Simulation summary

Formula  System  Theory  Remark  Result
non-crystalline In–Ga–Zn oxide with [In]:[Ga]:[Zn] = 1:3:6  O atom (bonded to 1 In, 1 Ga and 2 Zn; 3.31 Å from the defect) at an O vacancy holding two H (charge +2; as one H on metal and a hydroxyl; the missing O was bonded to 4 Zn; nearest metals Zn at 1.8 Å, Zn at 2.1 Å, Zn at 2.7 Å, Zn at 2.9 Å and Ga at 3.5 Å)  r2SCAN meta-GGA  not checked against measurements; a learned potential made the glass; without the cell's charged background, about 0.2 eV higher per unit of positive charge; with the core hole its sign may differ  O 1s binding energy shift in the initial-state approximation, relative to the O mean in the pristine film 0.37 eV; defect-induced initial-state shift in the O 1s binding energy of the same atom 0.07 eV
extra Ta atom in fluorosilicate glass (SiOF) with 7% F  in the +1 charge state, mean over the most stable site of each cell  r2SCAN meta-GGA  the glass is a bond-switching model  Bader charge of Ta 2.50 e; total magnetic moment 0.0 μ_B